Simulation summary

We ran r2SCAN on r2SCAN+rVV10 geometries on 2H-MoTe₂:Se (P63/mmc, [Se] = 2.6×10²⁰ cm⁻³, 1% of Te sites) (periodically doped bulk layered solid, neutral dopants, cell held at the pristine r2SCAN+rVV10 size and shape, no spin-orbit interaction) (remark: not checked against measurements) and found that its doped-to-undoped conduction band velocity ratio at the filling level for one electron per dopant, corrected for supercell band folding is 0.99, its spectral weight of the unfolded conduction band at the level corresponding to one electron per dopant is 100 %, its projection of the conduction band onto Se atoms at the Fermi energy for one electron per dopant atom is 0.2 % and its projected weight of the undoped conduction band on the atom to be replaced, at the level one electron per dopant would reach is 0.2 %.
We ran HSE06 on r2SCAN geometries on c-SrTiO₃:Cl (Pm-3m) with Cl_O on 2.08% of O sites, 1.0×10²¹ cm⁻³ (periodic neutral impurities, r2SCAN lattice of the undoped host, spin-orbit coupling neglected) (remark: not checked against measurements; forms that distort the whole host were lower) and found that its doped-to-undoped band velocity ratio at the Fermi surface, corrected for supercell band folding is 1, its Bloch character of the unfolded band at the Fermi energy is 95 %, its Cl character of the band at the Fermi surface is 0.2 % and its fraction of the band on the replaced host atom prior to doping, at the Fermi surface is 0.0 %.
We ran HSE06 on r2SCAN geometries on AlSb (space group F-43m) doped with 5.4×10²⁰ cm⁻³ Zn occupying 3.12% of the Al sublattice (neutral dopants in a periodic supercell, lattice constants fixed at the undoped r2SCAN+rVV10 values, without SOC) (remark: not checked against measurements) and found that its doped-to-undoped band velocity ratio at the Fermi surface, corrected for supercell band folding is 1.01, its Bloch character of the unfolded band at the Fermi energy is 93 %, its Zn character of the band at the Fermi surface is 1.7 % and its fraction of the band on the replaced host atom prior to doping, at the Fermi surface is 0.4 %.
We ran TASK on r2SCAN geometries on wz-CdSe (P6_3mc) with 2.78% I substitution on the Se sublattice, 4.9×10²⁰ cm⁻³ (neutral dopants in a periodic supercell, lattice constants fixed at the undoped r2SCAN+rVV10 values, without SOC) (remark: not checked against measurements) and found that its doped-to-undoped band velocity ratio at the Fermi surface, corrected for supercell band folding is 1, its Bloch character of the unfolded band at the Fermi energy is 99 %, its I character of the band at the Fermi surface is 1.0 % and its fraction of the band on the replaced host atom prior to doping, at the Fermi surface is 1.3 %.
When 1.3×10²¹ cm⁻³ Zn-doped SiC (polytype 4H, P63mc, C-site dopant fraction 2.78%) (neutral dopant in a periodic supercell, hexagonal site with 4 Si neighbors, undoped r2SCAN lattice parameters, 3m site symmetry, without SOC) is calculated with LAK on r2SCAN geometries (remark: not checked against measurements; another form is close in energy, and other methods may prefer it), the relative valence-band velocity after folding correction, at a hole filling of one per dopant is 0.92, the retained unfolding weight (valence band, at the level for 1 hole per dopant) is 76 %, the Zn orbital weight in the valence band at E_F for one hole per dopant is 0.4 % and the fraction of undoped valence-band states on the atom that the dopant replaces, at E_F for one hole per dopant is 2.1 %.
We ran TASK on r2SCAN+rVV10 geometries on Zn-doped γ-InSe (space group R3m), 3.12% Zn on the In sublattice, 5.3×10²⁰ cm⁻³ (bulk, neutral dopants in a periodic supercell, site with 3 Se and 1 In neighbors below the layer midplane (along z), pristine r2SCAN+rVV10 lattice constants, 3m site symmetry, SOC neglected) (remark: not checked against measurements; another form is close in energy, and other methods may prefer it) and found that its doped-to-undoped band velocity ratio at the Fermi surface, corrected for supercell band folding is 0.97, its Bloch character of the unfolded band at the Fermi energy is 79 %, its Zn character of the band at the Fermi surface is 3.8 % and its fraction of the band on the replaced host atom prior to doping, at the Fermi surface is 0.9 %.
When MgZnO₂ (Pmc21) with 12.5% of the Zn sites occupied by Ge (2.6×10²¹ cm⁻³) (ordered alloy, neutral dopant supercell, cell not relaxed after doping (undoped r2SCAN lattice), m site, no spin-orbit) is calculated with LAK on r2SCAN geometries (remark: not checked against measurements; the host is distorted throughout the cell; another form is close in energy, and other methods may prefer it), the doped-to-undoped conduction band velocity ratio at the filling level for one electron per dopant, corrected for supercell band folding is 0.81, the spectral weight of the unfolded conduction band at the level corresponding to one electron per dopant is 78 %, the projection of the conduction band onto Ge atoms at the Fermi energy for one electron per dopant atom is 7.0 % and the projected weight of the undoped conduction band on the atom to be replaced, at the level one electron per dopant would reach is 4.0 %.
We ran TASK on r2SCAN geometries on niobium-doped GeO₂ in the rutile (P42/mnm) structure (Nb on 4.17% of Ge sites, 1.5×10²¹ Nb atoms per cm³) (periodic neutral impurities, r2SCAN lattice of the undoped host, spin-orbit coupling neglected) (remark: not checked against measurements) and found that its doped-to-undoped conduction band velocity ratio at the filling level for one electron per dopant, corrected for supercell band folding is 0.88, its spectral weight of the unfolded conduction band at the level corresponding to one electron per dopant is 85 %, its projection of the conduction band onto Nb atoms at the Fermi energy for one electron per dopant atom is 5.0 % and its projected weight of the undoped conduction band on the atom to be replaced, at the level one electron per dopant would reach is 2.4 %.
We ran r²SCAN on diamond (Fd-3m) with Si on 1.56% of the C sites (2.8×10²¹ cm⁻³) (periodic array of neutral dopants, at the undoped r2SCAN lattice, no spin-orbit coupling) (remark: not checked against measurements) and found that its doped-to-undoped conduction band velocity ratio at the filling level for one electron per dopant, corrected for supercell band folding is 0.93, its spectral weight of the unfolded conduction band at the level corresponding to one electron per dopant is 91 %, its projection of the conduction band onto Si atoms at the Fermi energy for one electron per dopant atom is 3.4 % and its projected weight of the undoped conduction band on the atom to be replaced, at the level one electron per dopant would reach is 1.6 %.
We ran r²SCAN on Zn₂SnO₄ (P₄₁₂₂) with substitutional F_O on 1.56% of O sites, 7.7×10²⁰ /cm³ (ordered neutral dopant array, site next to 3 zinc and 1 tin atoms, undoped r2SCAN cell, site symmetry 1, no spin-orbit coupling) (remark: not checked against measurements; another form is close in energy, and other methods may prefer it) and found that its doped-to-undoped band velocity ratio at the Fermi surface, corrected for supercell band folding is 0.99, its Bloch character of the unfolded band at the Fermi energy is 98 %, its F character of the band at the Fermi surface is 0.7 % and its fraction of the band on the replaced host atom prior to doping, at the Fermi surface is 0.8 %.
We ran TASK on r2SCAN geometries on Mn-doped ZnO (P63mc, 1.39% of Zn sites substituted, 5.9×10²⁰ cm⁻³) (periodic neutral impurities, r2SCAN lattice of the undoped host, spin-orbit coupling neglected) (remark: not checked against measurements) and found that its doped-to-undoped conduction band velocity ratio at the filling level for one electron per dopant, corrected for supercell band folding is 1, its spectral weight of the unfolded conduction band at the level corresponding to one electron per dopant is 100 %, its projection of the conduction band onto Mn atoms at the Fermi energy for one electron per dopant atom is 0.5 % and its projected weight of the undoped conduction band on the atom to be replaced, at the level one electron per dopant would reach is 0.7 %.
We ran TASK on r2SCAN geometries on InGaZnO₄ (space group R3m) doped with 1.4×10²¹ cm⁻³ B on 11.1% of the Ga sites (layered Ga/Zn ordering, periodically repeated neutral impurities of C_s symmetry, r2SCAN lattice of the pure host crystal, spin-orbit coupling not included) (remark: not checked against measurements; another form is close in energy, and other methods may prefer it) and found that its doped-to-undoped conduction band velocity ratio at the filling level for one electron per dopant, corrected for supercell band folding is 0.97, its spectral weight of the unfolded conduction band at the level corresponding to one electron per dopant is 87 %, its projection of the conduction band onto B atoms at the Fermi energy for one electron per dopant atom is 0.8 % and its projected weight of the undoped conduction band on the atom to be replaced, at the level one electron per dopant would reach is 2.1 %.
We ran TASK on r2SCAN geometries on c-SrTiO₃:F (Pm-3m) with F_O on 2.08% of O sites, 1.0×10²¹ cm⁻³ (periodic neutral impurities, r2SCAN lattice of the undoped host, spin-orbit coupling neglected) (remark: not checked against measurements; forms that distort the whole host were lower) and found that its doped-to-undoped band velocity ratio at the Fermi surface, corrected for supercell band folding is 0.97, its Bloch character of the unfolded band at the Fermi energy is 98 %, its F character of the band at the Fermi surface is 0.0 % and its fraction of the band on the replaced host atom prior to doping, at the Fermi surface is 0.0 %.
We ran TASK on r2SCAN geometries on zinc-blende SiC (3C, F-43m) containing 7.6×10²⁰ Pb atoms/cm³ in place of 1.56% of the C atoms (periodic neutral impurities, r2SCAN lattice of the undoped host, spin-orbit coupling neglected) (remark: not checked against measurements) and found that its doped-to-undoped conduction band velocity ratio at the filling level for one electron per dopant, corrected for supercell band folding is 1.01, its spectral weight of the unfolded conduction band at the level corresponding to one electron per dopant is 85 %, its projection of the conduction band onto Pb atoms at the Fermi energy for one electron per dopant atom is 3.4 % and its projected weight of the undoped conduction band on the atom to be replaced, at the level one electron per dopant would reach is 0.4 %.
When anatase TiO₂ (I41/amd) doped with Zr on 3.12% of the Ti sites (9.1×10²⁰ cm⁻³) (periodic neutral impurities, r2SCAN lattice of the undoped host, spin-orbit coupling neglected) is calculated with TASK on r2SCAN geometries (remark: not checked against measurements), the doped-to-undoped conduction band velocity ratio at the filling level for one electron per dopant, corrected for supercell band folding is 1, the spectral weight of the unfolded conduction band at the level corresponding to one electron per dopant is 96 %, the projection of the conduction band onto Zr atoms at the Fermi energy for one electron per dopant atom is 0.4 % and the projected weight of the undoped conduction band on the atom to be replaced, at the level one electron per dopant would reach is 3.0 %.
We ran TASK on r2SCAN geometries on diamond (Fd-3m) with Si on 0.781% of the C sites (1.4×10²¹ cm⁻³) (periodic array of neutral dopants, at the undoped r2SCAN lattice, no spin-orbit coupling) (remark: not checked against measurements) and found that its doped-to-undoped conduction band velocity ratio at the filling level for one electron per dopant, corrected for supercell band folding is 1, its spectral weight of the unfolded conduction band at the level corresponding to one electron per dopant is 95 %, its projection of the conduction band onto Si atoms at the Fermi energy for one electron per dopant atom is 1.5 % and its projected weight of the undoped conduction band on the atom to be replaced, at the level one electron per dopant would reach is 0.8 %.